Simulation summary

- CdHgTe2 (space group R3m), (11-20) surface, 6.9 Å film: WC (remark: doubtful: it includes the strain energy of another functional's geometry) surface energy 0.29 J m⁻²
- Ti₂Ga (space group P6₃/mmc, No. 194), (101̄0) slab, 15.5 Å film: DFT-PBEsol surface energy 2.34 J m⁻²
- ordered Ge₀.₅Si₀.₅C (space group R3m, No. 160), (112̄0) slab, 7.9 Å film: DFT-PBE (remark: doubtful: it includes the strain energy of another functional's geometry) surface energy 1.77 J m⁻²
- Ta₂W₂CN₃ (space group P3m1, No. 156), (112̄0) slab, 4.4 Å film: DFT-PBEsol surface energy 3.25 J m⁻²
- ordered Mg₀.₂₅Zn₀.₇₅O (space group P3m1, No. 156), (112̄0) slab, 6.5 Å film: rigid-ion Morse (force field) surface energy 1.27 J m⁻²
- CsCl-type cobalt monosilicide (space group Pm3̄m, No. 221), (110) slab, 7.9 Å film: PET-OMat-S (machine-learned potential) surface energy 0.80 J m⁻²
- Ta₃CN₂ (space group Cm, No. 8), (010) slab, 7.4 Å film: DFT (r2SCAN) surface energy 3.12 J m⁻²
- B2 IrAl (space group Pm3̄m, No. 221), (110) slab, 12.7 Å film: SevenNet-0 (machine-learned potential) surface energy 1.74 J m⁻²
- Li₂Sn₅ (space group P4/mbm, No. 127), (100) slab, 10.2 Å film: PET-OMAD-S (machine-learned potential) surface energy 0.48 J m⁻²
- InScO₃ (space group C2/m, No. 12), (001) slab, 13.1 Å film: DFT-PBEsol surface energy 0.80 J m⁻²
- In₂PBr (space group Pmn2₁, No. 31), (100) slab, 6.2 Å film: PBEsol+D3(BJ) surface energy 0.64 J m⁻²
- ordered PbS₀.₅Se₀.₅ (space group P4/mmm, No. 123), (110) slab, 12.0 Å film: PET-OMat-S (machine-learned potential) surface energy 0.12 J m⁻²
- beta-tin, (100) slab, 14.8 Å film: DFT-PBEsol (remark: doubtful: it includes the strain energy of another functional's geometry) surface energy 0.59 J m⁻²; vs experimental value: Sn (I41/amd): mean surface energy = 0.685 J/m² (in Sn vapour, wire stretching)
- Ti2NbN3 (space group I4/mmm), (001) surface, 12.8 Å film: DFT-PBE (remark: doubtful: it includes the strain energy of another functional's geometry) surface energy 1.24 J m⁻²
- HfTaN₂ (space group P6̄m2, No. 187), (112̄0) slab, 7.5 Å film: DFT (LDA) surface energy 3.00 J m⁻²
- ZrTaIr2Si2 (space group Pmn21), (100) surface, 3.9 Å film: DFT (r2SCAN) (remark: doubtful: it includes the strain energy of another functional's geometry) surface energy 2.45 J m⁻²